Task: estimate the DFT (r2SCAN) result for an O atom (bonded to 3 In and 1 Ga; to 3 In without the defect; 2.66 Å from the defect) at interstitial H (charge -1; as H on metal; nearest metals In at 1.8 Å, Zn at 2.1 Å, In at 2.6 Å, Zn at 2.8 Å and In at 3.0 Å) in amorphous phase of In-Ga-Zn-O with 4:1:1 cation stoichiometry (remark: not checked against measurements; a learned potential made the glass; usually not the lowest form at this charge; without the cell's charged background, about 0.2 eV higher per unit of positive charge; with the core hole its sign may differ).
Answer: initial-state O 1s core-level shift (CLS) from the mean O binding energy in the defect-free film 0.17 eV and initial-state contribution to the O 1s binding energy shift, referenced to the same atom with no defect present 0.02 eV

Q: What does r2SCAN-D4//ωB97X-D3(BJ) give for the gas-phase dissociative ionization e⁻ + disilazane → SiH3NHSiH2⁺ + H + 2 e⁻ (remark: not checked against measurements)?
A: The thermochemical onset at 0 K is 10.44 eV.

Task: estimate the DFT (PBEsol) result for t-HfO₂:Ba (P42/nmc) with 3.12% Ba on the cation sublattice and 1.56% charge-compensating V_O on the O sublattice (polar-phase (001) in-plane lattice, ε∥ = +2%, this phase in its lowest-energy epitaxial orientation, single quasirandom Hf₃₁BaO₆₃ supercell) (remark: not checked against measurements; the tetragonal cell is distorted, and is tetragonal only on average).
Answer: minimum pseudocubic lattice parameter 5.041 angstrom, middle pseudocubic lattice parameter 5.121 angstrom and length of the longest pseudocubic cell edge 5.354 angstrom

Q: What does HSE06 ΔSCF on r2SCAN+rVV10 geometries give for an O atom (in ClMoO2; bonded to Mo; one of 2 alike) of the adsorbed product of the step Ge-H* + MoO2Cl2 → Ge-MoO2Cl* + HCl on Ge(100)-(2×1) with two H atoms per dimer, one at each end (surface coverage 0.78 nm⁻²) (remark: its lab check passed, but had no case like this; the product may have lower forms; less sure, as electrons probably drifted into a level that the hole pulls down)?
A: The O 1s XPS peak position on a binding-energy scale zeroed at the adsorbate-free surface's vacuum level and calibrated with one measured line is 535.06 eV.

Task: estimate the PBEsol + a wind-force scattering model result for the jump of one host Ca atom into a neighboring Ca vacancy in CaSi [Cmcm] (3.55 Å jump with fractional vector 0, 0.28, -0.5) (remark: the same calculation in r2SCAN missed its lab check; the calculated sign isn't robust).
Answer: K (= Z*w·ρ, j ∥ jump direction, negative along the electron flow) 16 uOhm cm

Task: estimate the ωB97M(2)//PBE0-D3(BJ) result for gaseous ReCl5.
Answer: EBS(MS = 0) − E(S = 1) 27.6 kJ mol⁻¹

Q: What does DFT (r2SCAN) give for vacancy-mediated silver diffusion in Al1 Ru1 [Pm3̄m] (Ru sublattice, paired with V_Ru, rich limits at the elemental references or the onset of spontaneous vacancy formation, other compounds not considered) (remark: this method missed its lab check; an upper bound; diffusion in real samples may be far faster)?
A: The activation energy of diffusion with equilibrium vacancies, Ru-rich is 3.90 eV and the activation energy of diffusion with equilibrium vacancies, Al-rich is 2.48 eV.

Q: What does a collision-limit estimate on PBE0-D3(BJ) give for the gas-phase reaction [InFCl2]2 → 2 InFCl2 (remark: not checked against measurements)?
A: The log10 of the upper-bound first-order rate constant (s⁻¹) in the high-pressure limit at 200 °C is -0.8, the log10 of the upper-bound first-order rate constant (s⁻¹) in the high-pressure limit at 300 °C is 2.8 and the log10 of the upper-bound first-order rate constant (s⁻¹) in the high-pressure limit at 400 °C is 5.3.